First-principles data

With VASP (rev-vdW-DF2), we obtain for ATO-type SiO2 at 322 K and 1.6 bar (Xe alone) a diffusion barrier of 0.663 RT and a log10 of the Henry coefficient in mmol g⁻¹ bar⁻¹ of 1.67.